Calculated properties

With GIPAW in r2SCAN-L, on the structure from r2SCAN, we obtain for YBiO<sub>4</sub> (P2/c) (element: O) a mean shift of ¹⁷O of 474 ppm and a largest span of ¹⁷O's shielding of 408 ppm.